Simulation summary

According to PET-MAD-S 1.6 (machine-learned potential), the point defect Zn(Ga) (5-fold site) in Fr₂Ga₃ in #69 (substituted fraction x = 1/18) has a substitution energy of 0.28 eV. At the rMGGAC level, the point defect Ba(K) in a sheet of KOsOBr₄ (substituted fraction x = 1/4) shows a work function of 6.70 eV. At the DFT (PBEsol) level, the (110) surface plane of HfTiMoNi in #99 (6.7-Å-thick slab) shows a density of states within about 0.2 eV of the Fermi level of 1.184 states/eV per atom. According to DFT-LDA, CsRbLa₂O₄ in #187 has a theoretical widest gap near the Fermi level of 3.079 eV and a theoretical gap between filled and empty levels of 3.079 eV. At the vdW-DF3-opt2 level, the point defect Pt(Pd) (site 2 of 2) in Pd₂Al in #62 (substituted fraction x = 1/16) (remark: doubtful: it includes the strain energy of another functional's geometry) shows a substitution energy of -0.15 eV. According to r2SCAN+rVV10, Cs2MnSnTe4 in P-1 has a largest spin moment on one atom of 4.504 μB. According to r2SCAN+SOC, the (110) surface plane of Y₂ScZn in #99 (7.3-Å-thick slab) (remark: doubtful: it includes the strain energy of another functional's geometry) has a surface energy of 1.09 J/m². According to DFT (PBEsol), Y₂TaPt₄Ge₃ in #21 has a lattice constant a of 5.784 Å, a lattice constant b of 5.850 Å and a lattice constant c of 10.86 Å.